Computed values

With PET-MAD-S 1.6 (machine-learned potential), we obtain for KLi2Pb2Cl8 (P-1) (remark: without LO-TO splitting) a top zone-centre optical mode of 455 cm⁻¹.
Calculations on OsTeSe (P2/m) with PET-OMat-S (machine-learned potential) (remark: without LO-TO splitting) yield a top zone-centre optical mode of 256 cm⁻¹.
With GGA-PBEsol, we obtain for Li2SiSO6 (R3) (remark: without LO-TO splitting) a top zone-centre optical mode of 884 cm⁻¹.
Calculations on WRu8 (I4/mmm) with PET-OMat-S (machine-learned potential) (remark: without LO-TO splitting) yield a top zone-centre optical mode of 221 cm⁻¹.
Calculations on HfScLiCuSn4 (Pmm2) with PET-OMat-S (machine-learned potential) (remark: without LO-TO splitting) yield a top zone-centre optical mode of 426 cm⁻¹.
With PET-OMat-S (machine-learned potential), we obtain for Al7Mn3 (P3m1) (remark: without LO-TO splitting) a top zone-centre optical mode of 341 cm⁻¹.
Calculations on Sc2Rh4PbAl (P4/mmm) with HSE06 hybrid DFT (remark: without LO-TO splitting) yield a top zone-centre optical mode of 320 cm⁻¹.
With GGA-PBEsol, we obtain for γ-TiAl (P4/mmm) (remark: without LO-TO splitting) a top zone-centre optical mode of 312 cm⁻¹.
Calculations on Na2SrSiSe4 (I-42m) with PET-OMat-S (machine-learned potential) (remark: without LO-TO splitting) yield a top zone-centre optical mode of 391 cm⁻¹.
Calculations on Ir2As3N (P21) with SevenNet-l3i5 (machine-learned potential) (remark: doubtful: it relaxed to a cell whose proportions differ from the given one's by over 8%; without LO-TO splitting) yield a top zone-centre optical mode of 481 cm⁻¹.
With r2SCAN+D3(BJ), we obtain for C3H9In (P42/n) (remark: without LO-TO splitting) a top zone-centre optical mode of 3156 cm⁻¹.
Calculations on PNi2GaO6 (R3) with GGA-PBEsol (remark: without LO-TO splitting) yield a top zone-centre optical mode of 733 cm⁻¹.